the Boltzmann equation for a metal (on r2SCAN's electron-phonon coupling, with PBEsol's spin-orbit correction) predicts that Y₃GeTe₂ (#71) has a r2SCAN electron mean free path at 300 K, including any spin-orbit correction of 10.2 nm, a ρ_ph(300 K) from r2SCAN with any SOC correction of 24.87 μΩ cm, a r2SCAN resistivity of a square wire of width 8 nm at 300 K, including any spin-orbit correction of 37.3 μΩ cm, a r2SCAN Drude scattering time τ of electrons at 300 K, including any SOC correction of 14.6 fs, a ρ_max/ρ_min over directions (r2SCAN, SOC-corrected where applicable) of 1.23 and a phonon-limited resistivity at 300 K along the most conductive direction (r2SCAN, with any spin-orbit correction) of 22.36 μΩ cm.